Calculations on Co in an interstitial position in baddeleyite-type HfO$_{2}$ (charge +3, spin 1, about Ci symmetry, nucleus: Hf with 7 O at 2.01 to 2.30 Å, 4.72 Å from the atom with the most spin, mean of 2 alike) with PBEsol on HSE06 geometries (remark: another electronic state than HSE06's) yield an integrated spin magnetization in the atom's Voronoi volume of 0.004 electrons.
Calculations on a Ga atom (bonded to 4 O; 3.84 Å from the defect) at interstitial H (charge -1; as H on metal; nearest metals In at 1.9 Å, In at 2.1 Å, Ga at 3.1 Å, Ga at 3.1 Å and Zn at 3.4 Å) in low-density amorphous structure of InGaZnO$_{4}$ at 5.24 grams per cubic centimetre with HSE06 on r2SCAN geometries (remark: such values missed their lab check; a learned potential made the glass; usually not the lowest form at this charge) yield a nuclear quadrupole coupling constant C_Q of ⁷¹Ga of 15.9 MHz.
Calculations on the etch step *MoO2 + *O → MoO3(g) (the Mo is an adatom, and takes O from the terrace) on Mo(110) with 0.9×10¹⁴ cm⁻² O adsorbed on the terrace (1.12 nm² cell) with rev-vdW-DF2//r2SCAN+rVV10 (remark: not checked against measurements; its electronic state is in doubt) yield a reaction energy to the separated products of 6.92 eV, an energy of reaction to the adsorbed products, desorption energy not included of 0.83 eV and a reaction energy of the product desorption step of 6.09 eV.
Calculations on the NH(a) → H(a) + N(a) dissociation step on the Ru(0001) facet with r2SCAN+rVV10//rev-vdW-DF2 (remark: not checked against measurements) yield an energy change of the surface reaction, each species adsorbed on its own of -0.25 eV.
With transition-state theory on rev-vdW-DF2//r2SCAN+rVV10, we obtain for tetrakis(dimethylamido)zirconium adsorbed on a full inhibitor layer of bis(dimethylamino)dimethylsilane (bound by SiMe2(NMe2)2 + H* → SiC4H12N* + C2H7N; 2.1 per nm²) on a-SiO$_{2}$ with a surface OH coverage of 4.1 per nm² (1.45 nm² cell) (remark: not checked against measurements; one patch of a glass that a learned potential made; the slab has a lower form; with estimated vibrations) a log10 of the rate constant for non-dissociative desorption in s⁻¹ at 150 °C of 12.7.
Calculations on the reaction Si2Cl6(g) → Si2Cl5* + Cl* (dissociative adsorption) at the two atoms of one dimer (bare Si and bare Si) on H-terminated Si(001)-2×1 (except at the reaction site) (2.36 nm² cell) with transition-state theory on RPBE//r2SCAN+rVV10 (remark: r2SCAN+rVV10 missed its lab check on barriers) yield a log10(r/s⁻¹) per free site from the gas at 1 Torr and 400 °C of -9.3, a log10(r/s⁻¹) per free site from the gas at 1 Torr and 600 °C of -7.2, a log10(r/s⁻¹) per free site from the gas at 1 Torr and 800 °C of -5.8 and a log10(r/s⁻¹) per free site from the gas at 1 Torr and 1000 °C of -4.8.
With dielectric-dependent range-separated hybrid r2SCAN, we obtain for free-standing single layer of 1T-ZrSe$_{2}$ with one adsorbed aluminum atom (remark: such values missed their lab check) a (2+/1+) thermodynamic transition level above the valence band edge of 0.72 eV, a (2+/1+) thermodynamic transition level below the conduction band edge of 1.10 eV and an ε(+2/+1) vs. vacuum of -5.77 eV.
With HSE06-D3(BJ)//r2SCAN+rVV10, we obtain for (dimethylamino)trimethylsilane adsorbed on amorphous Si$_{3}$N$_{4}$ surface with 4.3 F atoms and 4.3 NH groups per nm² (1.16 nm² cell) (remark: not checked against measurements; one patch of a glass that a learned potential made; the slab has a lower form) a molecular adsorption energy (negative if bound) of -0.85 eV.